Computed values

According to r2SCAN+rVV10, MoCl5 adsorbed on bare NiSi(010), in the setting Pnma, whose b is the shortest axis (coverage 0.89 per nm², intact) (remark: partly dissociated, with a bond stretched by over 18%; the thin slab distorts; the surface is metastable, as it has a lower form; at best metastable, as a reacted form is lower in r2SCAN+rVV10) has a shortest interfacial Mo-Si bond, adsorbate Mo to substrate Si of 2.54 Å, a shortest interfacial Cl-Ni bond, adsorbate Cl to substrate Ni of 2.25 Å, a shortest interfacial Cl-Si bond, adsorbate Cl to substrate Si of 2.21 Å and a largest change in molybdenum-chlorine bond length on adsorption of 0.429 Å.
At the rev-vdW-DF2 level, the MoOCl2 adsorbate on the Si termination of hexagonal MoSi2(10-11) shows a nearest-neighbour Mo_ads–Si_surf distance of 2.41 Å, a minimum Mo-Mo bond length between adsorbate and surface of 2.56 Å, a nearest-neighbour Cl_ads–Si_surf distance of 2.28 Å, a nearest-neighbour O_ads–Si_surf distance of 1.72 Å, a nearest-neighbour O_ads–Mo_surf distance of 2.15 Å and a longest molybdenum-chlorine bond length in the adsorbate of 2.60 Å.
According to rev-vdW-DF2, MoBr2 adsorbed on Si-terminated Mo3Si(110) has a nearest-neighbour Mo_ads–Si_surf distance of 2.45 Å, a minimum Mo-Mo bond length between adsorbate and surface of 2.51 Å, a nearest-neighbour Br_ads–Mo_surf distance of 2.76 Å and a Mo–Br bond length in the adsorbate of 2.56 Å.
According to rev-vdW-DF2, MoI on Si-precovered Mo(110) (14.3 Si/nm²) (A = 1.12 nm²) (remark: the surface itself rearranges; an adsorbed state may be short-lived) has a nearest-neighbour Mo_ads–Si_surf distance of 2.46 Å, a minimum Mo-Mo bond length between adsorbate and surface of 2.73 Å and a Mo–I bond length in the adsorbate of 2.71 Å.
According to rev-vdW-DF2, Mo(CH3NCH2)(N(CH3)2)3 adsorbed on Si-terminated Mo5Si3(110) has a nearest-neighbour Mo_ads–Si_surf distance of 2.43 Å, a minimum Mo-Mo bond length between adsorbate and surface of 2.94 Å, a nearest-neighbour C_ads–Mo_surf distance of 2.22 Å, a nearest-neighbour H_ads–Mo_surf distance of 1.97 Å, a nearest-neighbour N_ads–Si_surf distance of 1.84 Å and a nearest-neighbour N_ads–Mo_surf distance of 2.19 Å.